DFT results

Experiment gives Ta2Al (P42/mnm) a density of 12.774 g/cm³ (X-ray).
Q: What does r2SCAN give for Ta2Al (I4/mmm)?
A: The density is 12.44 g/cm³, the mean distance to the nearest neighbour is 2.827 Å, the lattice constant a is 3.421 Å, the lattice constant c is 8.870 Å and the mean distance from the Ta site to its 14 nearest neighbours is 3.018 Å.

Q: What does r2SCAN give for SnGe$_2$O$_6$ (Ima2, orthorhombic)?
A: The density is 4.575 g/cm³, the mean distance to the nearest neighbour is 1.776 Å, the lattice constant a is 10.14 Å, the lattice constant b is 4.111 Å, the lattice constant c is 12.53 Å and the mean distance from the Ge site to its 4 nearest neighbours is 1.761 Å.

Q: What does r2SCAN give for Pb$_3$SiGe$_4$ (Pmm2, orthorhombic)?
A: The density is 6.762 g/cm³, the mean distance to the nearest neighbour is 2.561 Å, the lattice constant a is 4.213 Å, the lattice constant b is 8.711 Å, the lattice constant c is 6.292 Å and the mean distance from Ge to its 4 nearest neighbours is 2.594 Å.

Q: What does r2SCAN give for LuTaN$_2$O (Pmc2$_1$, orthorhombic)?
A: The density is 10.71 g/cm³, the mean distance to the nearest neighbour is 2.022 Å, the lattice constant a is 3.910 Å, the lattice constant b is 5.561 Å, the lattice constant c is 5.701 Å and the mean distance from the Lu site to its 6 nearest neighbours is 2.391 Å.

Q: What does r2SCAN give for IrCu2 (Immm)?
A: The density is 14.01 g/cm³, the mean distance to the nearest neighbour is 2.538 Å, the lattice constant a is 2.538 Å, the lattice constant b is 3.776 Å, the lattice constant c is 7.899 Å and the mean distance from the Cu site to its 12 nearest neighbours is 2.613 Å.

Task: estimate the r2SCAN result for Hf2TaN2 (R-3m).
Answer: density 14.04 g/cm³, mean distance to the nearest neighbour 2.229 Å, lattice constant a 3.183 Å, lattice constant c 22.88 Å and mean distance from the Ta site to its 6 nearest neighbours 2.209 Å

Q: What does r2SCAN give for Ti$_3$Rh$_2$Pd (P4/mmm, tetragonal)?
A: The density is 8.369 g/cm³, the mean distance to the nearest neighbour is 2.689 Å, the lattice constant a is 2.935 Å, the lattice constant c is 10.50 Å and the mean distance from the Rh site to its 12 nearest neighbours is 2.765 Å.

Q: What does HSE06 give for Zr$_2$TaNb$_5$S$_{12}$ (P1, triclinic)?
A: The density is 4.745 g/cm³, the mean distance to the nearest neighbour is 2.432 Å, the lattice constant a is 7.816 Å, the lattice constant b is 7.818 Å, the lattice constant c is 7.822 Å and the mean distance from the S site to its first shell of neighbours is 2.524 Å.

Task: estimate the r2SCAN result for BaPt2Sn2 (I4/mmm).
Answer: density 9.976 g/cm³, mean distance to the nearest neighbour 2.869 Å, lattice constant a 4.794 Å, lattice constant c 11.08 Å and mean distance from the Pt site to its 4 nearest neighbours 2.671 Å

Task: estimate the PBEsol result for In$_2$GeI$_4$ (C2/m, monoclinic).
Answer: density 5.407 g/cm³, mean distance to the nearest neighbour 3.053 Å, lattice constant a 14.26 Å, lattice constant b 4.400 Å, lattice constant c 9.548 Å and β of the conventional cell 123.8 °

Task: estimate the r2SCAN result for Nb2Zn (I4/mcm).
Answer: density 8.315 g/cm³, mean distance to the nearest neighbour 2.651 Å, lattice constant a 6.267 Å, lattice constant c 5.109 Å and mean distance from the Zn site to its 10 nearest neighbours 2.670 Å

Q: What does r2SCAN give for Ta$_2$WNbC$_2$ (Pm, monoclinic)?
A: The density is 13.59 g/cm³, the mean distance to the nearest neighbour is 2.157 Å, the lattice constant a is 4.862 Å, the lattice constant b is 3.102 Å, the lattice constant c is 5.370 Å and the β of the conventional cell is 90.19 °.